compound  space group  method  D(E<sub>F</sub>) [per eV per atom]
monoclinic Y<sub>6</sub>GeTe<sub>2</sub>S<sub>3</sub>  C2/m, No. 12  r2SCAN  0.36
Y2Mg3Ag2  C2/m  r2SCAN  0.69
hexagonal Ti<sub>10</sub>Ge<sub>3</sub>Sb<sub>3</sub>  P-62m, No. 189  r2SCAN  0.70
CaLa3Y3  P-1  r2SCAN  1.14
cubic V<sub>6</sub>SiSb  Pm-3, No. 200  r2SCAN  1.06
LiMg2Ga  Fm-3m  r2SCAN  0.22
orthorhombic ScPTe  Pmmn, No. 59  r2SCAN+rVV10  0.34
tetragonal Rh<sub>2</sub>TiSc  P4/mmm, No. 123  r2SCAN  0.69
orthorhombic Al<sub>4</sub>AuCuSr<sub>2</sub>  Amm2, No. 38  r2SCAN  0.40
tetragonal Ga<sub>8</sub>Co<sub>4</sub>Y  I4/mmm, No. 139  r2SCAN  0.46
hexagonal InSc<sub>4</sub>GeC<sub>2</sub>  P-6m2, No. 187  r2SCAN  0.26
trigonal Al<sub>2</sub>InGe<sub>2</sub>  P-3m1, No. 164  r2SCAN  0.34
Rh2In2Ga  P4/mbm  r2SCAN  0.51
orthorhombic FeMg<sub>14</sub>Y  Amm2, No. 38  r2SCAN  0.47
tetragonal Sn<sub>3</sub>Ga<sub>4</sub>AgSr<sub>2</sub>  P-4m2, No. 115  r2SCAN  0.36
Ta3Co5  Cmcm  r2SCAN  0.52